Calculated properties

At the DFT-r2SCAN level, the Σ83 (735)[11-2] symmetric tilt grain boundary in bcc Mo shows a minimum Mo-Mo distance of 2.40 Å.